crystal	space group	case	method	maximum displacement of a host atom from its unrelaxed position [Å]
Cd3Zn2S3Se2	Imm2, orthorhombic	point defect Li_i^×, 30-atom cell	DFT (r2SCAN)	0.173